DFT results

Crystal & Space group & Case & Theory & Remark & Result \\
\hline
CsKTe & P42/mmc & - & r2SCAN meta-GGA & without LO-TO splitting & highest optical phonon frequency at Γ 106 cm^-1 \\
BeZn3Te4 & P-43m & under biaxial strain of -3% in the (001) plane & CAM-B3LYP & - & computed band gap 5.06 eV \\
Sc2NbB6 & P6/mmm & - & HSE06 hybrid DFT & doubtful: it includes the strain energy of another functional's geometry & formation enthalpy -0.99 eV/atom \\
Zn3SSe2 & I-4m2 & - & DFT (PBEsol) & - & V/N 21.2 Å³ per atom \\
V2Pd & P4/nmm & at a pressure of 6 GPa & HSE06 hybrid DFT & doubtful: the k-mesh, or the interpolation on it, may be too coarse; without LO-TO splitting & highest optical phonon frequency at Γ 366 cm^-1 \\
NbO & Pm-3m & under biaxial strain of +3% in the (110) plane & DFT-LDA & - & DOS within ~0.2 eV of EF 0.426 states/eV per atom; strain energy per atom 32.38 meV atom⁻¹; average in-plane stress (σxx + σyy)/2 (tensile > 0) 14.06 GPa \\
Ta5Ni & P-1 & - & DFT (PBEsol) & - & V/N 16.5 Å³ per atom \\
TiO2-II & Pbcn & -0.5% biaxial strain in the (001) plane & DFT-LDA & - & strain energy per atom 0.601 meV atom⁻¹; average in-plane stress (σxx + σyy)/2 (tensile > 0) -1.957 GPa \\
ordered Sc2S2Te0.5Se0.5 & C2/m & - & r2SCAN meta-GGA & - & average electron effective mass 0.75 m₀ \\
SrLaAg2Sn2 & P-3m1 & - & SevenNet-l3i5 (machine-learned potential) & - & V/N 28.2 Å³ per atom \\
Nb2Co3Cu & R-3m & - & AM05 & - & DOS within ~0.2 eV of EF 1.360 states/eV per atom \\
Sr2CaF6 & Immm & - & DFT (PBEsol) & - & V/N 15.0 Å³ per atom \\
PtCu2Al & F-43m & - & AM05 & - & DOS within ~0.2 eV of EF 0.320 states/eV per atom; mean magnitude of the group velocity on the Fermi surface 10.05 10⁵ m/s \\
ordered Ga0.75Al0.25N & I-42m & under biaxial strain of -1.2% in the (001) plane & DFT (PBEsol) & without LO-TO splitting & highest optical phonon frequency at Γ 713 cm^-1 \\
ZrVN2 & P-6 & - & TPSS & doubtful: it includes the strain energy of another functional's geometry & formation enthalpy -1.21 eV/atom \\
Hf2CAs & P63/mmc & - & r2SCAN meta-GGA & - & computed band gap 0.00 eV \\
NbW2MoSi8 & Cmmm & - & optB86b-vdW & - & computed band gap 0.00 eV \\
Ba4N2HBr & R-3m & - & DFT (PBEsol) & without LO-TO splitting & highest optical phonon frequency at Γ 717 cm^-1 \\
HfNbO4 & I-4m2 & at a pressure of 12 GPa & AM05 & - & DOS within ~0.2 eV of EF 0.657 states/eV per atom \\
ordered LiGaS1.5Se0.5 & C2 & shear strain of +6.75% between the [001] and [010] directions & optB88-vdW & - & strain energy per atom 7.171 meV atom⁻¹; shearing stress 1.631 GPa \\
Ti6C3N2 & C2/m & - & PET-OMAD-S (machine-learned potential) & without LO-TO splitting & highest optical phonon frequency at Γ 748 cm^-1 \\
SnGe2STe2 & P3m1 & - & r2SCAN-L & - & computed min. direct gap 0.783 eV \\
MnWB4 & Immm & - & HISS & - & net magnetization 0.82 Bohr magnetons per atom \\
TaRuAl & Cmcm & - & DFT (PBEsol) & without LO-TO splitting & highest optical phonon frequency at Γ 480 cm^-1 \\
V6Zn2C & I4/mmm & - & r2SCAN meta-GGA & - & DOS within ~0.2 eV of EF 0.597 states/eV per atom; Hill shear modulus 84.26 GPa; Young's modulus (Voigt–Reuss–Hill average) 220.7 GPa; νH 0.310; aggregate compressional wave velocity VP 6.832 km s⁻¹; speed of sound (shear waves, polycrystal) 3.587 km s⁻¹ \\
Rh5Cd & P4/mmm & +2.4% uniaxial strain along [110], other dimensions held & HSE06 hybrid DFT & - & computed band gap 0.00 eV \\
ordered Ga0.5Al2.5N2P & P3m1 & at a pressure of 3 GPa & r2SCAN meta-GGA & - & min. optical phonon freq. at Γ (imag. as negative) 66.45 cm^-1 \\
RbNaMgO2 & C2/c & (001) biaxial strain, ε∥ = +3%, ε⊥ = 0 & DFT (PBEsol) & - & ε(0) 15.1 \\
Ta4CuPtAl4 & Amm2 & - & HSE12 & - & computed band gap 0.00 eV \\
ZnTiGa2 & P4/mmm & - & PET-MAD-S 1.6 (machine-learned potential) & without LO-TO splitting & highest optical phonon frequency at Γ 262 cm^-1 \\
LuCuSe2 & R-3m & - & HSE06 hybrid DFT & without LO-TO splitting & highest optical phonon frequency at Γ 307 cm^-1 \\
SiN2 & Pa-3 & uniaxial strain ε = +1.5% along [110] & r2SCAN meta-GGA & without LO-TO splitting & highest optical phonon frequency at Γ 1014 cm^-1 \\